Computed values

Compound & Case & Method & Remark & Result \\
\hline
gaseous GeHF3 & name: trifluorogermane & CCSD(T)//ωB97X-D3(BJ) & - & vertical ionisation energy (VIE) 14.54 eV \\
gaseous IrCl(NH2) & name: amidochloroiridium & CCSD(T)//ωB97X-D3(BJ) & not checked against measurements; a ground state's spin is unsure; spin-contaminated & vertical ionisation energy (VIE) 8.95 eV; first adiabatic ionization energy 8.81 eV; EA (vertical) 1.88 eV; EA_adiab 2.21 eV \\
gaseous TiCpCl3 & name: trichloro(cyclopentadienyl)titanium & B2GP-PLYP-D3(BJ)//ωB97X-D3(BJ) & not checked against measurements & vertical ionisation energy (VIE) 9.69 eV; first adiabatic ionization energy 9.31 eV; EA (vertical) 1.38 eV; EA_adiab 1.89 eV; negative-ion vertical detachment energy 2.17 eV \\
gaseous TiCl3(O2CH) & name: trichloro(formato)titanium & r²SCAN-D4//ωB97X-D3(BJ) & not checked against measurements & vertical ionisation energy (VIE) 10.86 eV; IE_ad (rearranged cation structure) 10.29 eV; EA (vertical) 1.93 eV; EA_adiab 2.42 eV; negative-ion vertical detachment energy 2.76 eV \\